LuSbO$_{4}$ in P2/c | HSE06 | computed smallest direct gap 4.43 eV
CsCu$_{2}$ScBr$_{6}$ in P-1 | r2SCAN+rVV10 | computed smallest direct gap 2.30 eV
BaZnTiSe$_{4}$ in P4/nbm | HSE06 | computed smallest direct gap 2.97 eV
PbSn$_{2}$O$_{6}$ in P4$_{2}$/mnm | HSE06 | computed smallest direct gap 1.77 eV